orthorhombic MgCd$_{2}$Ga (#63) by HSE → theoretical energy gap 0.00 eV